Computed values

Calculations on Ta3Sb4 (No. 139) with WC yield a density of states within about 0.2 eV of the Fermi energy of 0.456 states/eV per atom.
Calculations on La2Pt3Ag3 (No. 38) (+3.6% isotropic strain within the (001) plane) with WC yield a calculated E_gap of 0.0 eV.
With hybrid DFT (HSE06), we obtain for MgPd5Ag2 (I4/mmm) a stiffness matrix element C33 of 169.4 GPa, a stiffness matrix element C44 of 66.34 GPa, an isotropic Poisson ratio (VRH) of 0.341, a longitudinal sound speed in the polycrystalline material of 4.330 km s⁻¹, a transverse elastic wave velocity in the polycrystal of 2.129 km s⁻¹ and an elastic Debye temperature θ_D of 284.0 K.
With DFT (LDA), we obtain for La3Ru2Sn3 (No. 12) (remark: doubtful: it includes the strain energy of another functional's geometry) a formation enthalpy of -0.6 eV per atom.
With DFT-PBEsol, we obtain for GeMoF6 (No. 148) a transverse elastic wave velocity in the polycrystal of 1.748 km s⁻¹ and an elastic Debye temperature θ_D of 225.9 K.
With PBEsol+SOC, we obtain for Na2OsCl6 (No. 148) (-1% isotropic strain within the (0001) plane) (remark: doubtful) a calculated E_gap of 0.0 eV.
With optPBE-vdW, we obtain for La3NbO7 (No. 62) ((100) in-plane biaxial strain of +2.4%, no out-of-plane cell relaxation) a hole effective mass (harmonic mean over directions) of 3.388 m_0.
With rVV10, we obtain for C14H10Cl4FeO2S7 (No. 2) (pressurized to 4 GPa) (remark: doubtful: the cell isn't fully relaxed) a maximum local spin moment of 3.644 μB.